Simulation summary

Ag on the Al site in corundum (Al$_{2}$O$_{3}$) (charge -2, Ag relaxed off the site) was studied in HSE06 (partly with r²SCAN force constants) + T-matrix (remark: not checked against measurements; the defect's scattering is probably a little low; a charged defect's resonance can depend on the cell's size), where its lowest resonant phonon-scattering frequency, sharp or broad, from the scattering phase shifts equals 2.6 THz.
Within HSE06 ΔSCF on r²SCAN+rVV10 geometries, a C atom (in C7H12HfNO; bonded to 3 H and N; one of 2 alike) of the adsorbed product of the step O-Hf(C5H5)(NMe2)2* + H2O → O-Hf(C5H5)(NMe2)(OH)* + HNMe2 (earlier: HfCp(NMe2)3 binds at O-H and loses NMe2 as HNMe2) on amorphous HfO2 with 6.7 OH per nm² (coverage 0.84 per nm²) (remark: not checked against measurements; one small patch, and a learned potential made the glass; the product may have lower forms) is found to have a ΔBE(C 1s) vs. C bonded to 3 H and 1 N in HfCp(NMe2)3(g) of -0.66 eV.
Ru on the Zr site in ordered PbZr$_{0.5}$Ti$_{0.5}$O$_{3}$ (space group R3m) was studied in r2SCAN, where its Bader charge on Ru for defect charge state q = +4 equals 2.36 e, its Bader charge on Ru for defect charge state q = +3 equals 2.29 e, its Bader charge on Ru for defect charge state q = +2 equals 2.21 e, its Bader charge on Ru for defect charge state q = +1 equals 2.10 e, its Bader charge on Ru for defect charge state q = 0 equals 1.85 e and its Bader charge on Ru for defect charge state q = -1 equals 1.56 e.
Within RPBE//rev-vdW-DF2, (CH3)3CNH2 adsorbed on Mo(110) precovered with 10.7 CO per nm² (1.12 nm² cell) (remark: the same calculation in rev-vdW-DF2 missed its lab check on clean surfaces; it binds differently on the clean surface) is found to have an E$_{ads}$ − E$_{ads}$(clean surface), positive if weaker of 0.40 eV.
An In atom (with a share of the trapped electrons; neighbours O at 2.07, 2.20, 2.30 and 2.44 Å; nearest metal In at 2.90 Å; 1.64 Å from the defect) at an O vacancy with one H 2.5 Å away (charge -1; as H on metal; the missing O was bonded to 3 In and 1 Zn; the metals nearest to the vacant site are In at 1.6 Å, In at 1.8 Å, Zn at 2.7 Å, In at 2.7 Å and In at 3.3 Å) in amorphous In-Ga-Zn oxide (In:Ga:Zn = 5:1:3) was studied in HSE06 ΔSCF on r²SCAN geometries (remark: not checked against measurements; a learned potential made the glass; metals trap two of the electrons, and in HSE06 such forms are almost never as stable as charge +1; without the cell's charged background, about 0.2 eV higher per unit of positive charge), where its In 3d XPS binding energy shift vs. the mean over In atoms in the defect-free film equals -0.06 eV.
Within r²SCAN+rVV10, the band of the Si-O stretch of O bonded to Hf and Si (mixed with the Hf-O stretch of O bonded to Hf and Si; one mode per cell) at the reacting site after the step O-Hf(NEtMe)(OH)2* + H2O → O-Hf(OH)3* + HNEtMe (earlier: Hf(NEtMe)4 binds at O-H and loses NEtMe as HNEtMe, then H2O replaces the grafted group's NEtMe with OH, releasing HNEtMe (twice)) on hydroxylated (101) face of α-cristobalite SiO$_{2}$ with 4.9 OH nm⁻² present as single silanols (1.6 nm² cell) (remark: not checked against measurements; the product may have lower forms) is found to have a per-cell infrared absorption intensity for light polarized normal to the surface of 340 km/mol.
A pair made of B on the C site and B on the C site in 3C-CSi (3C polytype, charge -1, spin 1/2, about C2v symmetry) was studied in DD-PBE0 on HSE06 geometries, where its sum of B atomic spin populations equals 0.46 electrons, its sum of C atomic spin populations equals 0.26 electrons and its sum of Si atomic spin populations equals 0.27 electrons.
Within HSE06 on r²SCAN geometries, an O atom (bonded to 2 In and 1 Zn; 3.13 Å from the defect) at an O vacancy with one H 3.0 Å away (charge -1; as H on metal; the missing O was bonded to 2 In and 1 Zn; the metals nearest to the vacant site are In at 1.4 Å, In at 2.4 Å, Zn at 2.6 Å, Ga at 3.1 Å and In at 3.7 Å) in low-density a-InGaZnO$_{4}$ (ρ = 4.75 g/cm³) (remark: such values missed their lab check; a learned potential made the glass; metals trap two of the electrons, and in HSE06 such forms are almost never as stable as charge +1) is found to have a ¹⁷O C_Q of 4.56 MHz.
Within RPBE//rev-vdW-DF2, the reaction of adsorbed Si$_{2}$H$_{6}$ with adsorbed F to give adsorbed SiH$_{3}$SiH$_{2}$ and adsorbed HF on Ru(0001) pre-covered with 11.8 F atoms per nm² (1.02 nm² cell) (remark: not checked against measurements; it may split as it lands; an adsorbed state may be short-lived) is found to have a surface reaction energy ΔE, each adsorbate in its own cell of -1.22 eV.
an excess Bi atom in non-crystalline W$_{4}$N (relaxed from the largest voids, mean over sites) was studied in r2SCAN (remark: this method missed its lab check; a learned potential made the glass; the glass settled further at some sites; single hops understate the barrier to diffusion), where its activation energy of the lowest-barrier elementary jump equals 2.07 eV and its E$_{sol}$(TS) of the lowest-barrier hop, ref. bulk Bi equals 5.41 eV.
Within optB86b-vdW on r²SCAN geometries, vanadium on the Si site in NbSi$_{2}$ (space group P6$_{2}$22) (remark: not checked against measurements) is found to have a heat of solution of vanadium (references: bulk V and bulk Si) of 1.53 eV.
Within r²SCAN+rVV10, the etch step (*Si)2(*SiH)Si(OH) + HBr(g) → (*Si)2(*SiH)SiBr + H2O(g) (HBr replacing OH) on Si(100)-(2×1) with one OH and one H on each dimer, all OH on the same side of the dimer row (1.18 nm² cell) (remark: not checked against measurements; a proton is already shared or passed in the adsorbed state; the surface is metastable, as it has a lower form) is found to have a binding energy of the reactant on the surface before reaction (negative if bound) of -0.53 eV.